Simulation summary

## scandium tantalum carbide Sc2Ta3C4 (C2/m, no. 12)
r²SCAN results
separation of the closest pair of atoms: 2.125 Å

## DyNbO4 (C2/c)
GGA-PBEsol results
separation of the closest pair of atoms: 1.856 Å

## nickel germanide Ni3Ge4 (C2/m, no. 12)
r²SCAN results
separation of the closest pair of atoms: 2.341 Å

## Mg2GaAl2 intermetallic (P2/m, no. 10)
r²SCAN results
separation of the closest pair of atoms: 2.660 Å

## MnFe3Ni2 (C2/m)
GGA-PBEsol results
remark: doubtful
separation of the closest pair of atoms: 2.429 Å

## Pt2ZnSi2 (C2/m)
GGA-PBEsol results
separation of the closest pair of atoms: 2.376 Å

## InHBr (C2/m)
GGA-PBEsol results
separation of the closest pair of atoms: 0.765 Å

## AgCuF3 (Pnma)
GGA-PBEsol results
remark: doubtful: the cells may differ in a second way, such as a distortion that only some of them made, so their differences needn't come from the stated change
separation of the closest pair of atoms: 2.003 Å

## Sn2Si5C (Cm, no. 8)
r²SCAN results
separation of the closest pair of atoms: 1.891 Å

## LaHfNbN3 (P21/m)
r²SCAN results
separation of the closest pair of atoms: 2.148 Å

## Sc2PdZn6 (C2/m)
r²SCAN results
separation of the closest pair of atoms: 2.466 Å

## cadmium zinc sulfide CdZn2S3 (Cc, no. 9)
r²SCAN results
separation of the closest pair of atoms: 2.324 Å

## cesium palladium bromide CsPdBr3 (C2/c, no. 15)
r²SCAN results
separation of the closest pair of atoms: 2.457 Å

## silver lead bromide Ag2PbBr4 (C2/m, no. 12)
GGA-PBEsol results
separation of the closest pair of atoms: 2.572 Å

## CsH2N (P21/m, no. 11)
HSE results
separation of the closest pair of atoms: 1.024 Å

## PtPd6Au2 (C2/m)
r²SCAN results
separation of the closest pair of atoms: 2.736 Å